| Crystal | Case | Method | Remark | Quadrupole coupling C_Q of ¹¹⁵In [MHz] |
|---|---|---|---|---|
| amorphous InGaZnO4 | In atom (bonded to 5 O at 2.07 to 2.18 Å), defect-free, quenched sample 7 | HSE06 on r2SCAN geometries | such values missed their lab check, which had only other elements; a learned potential made the glass | 179 |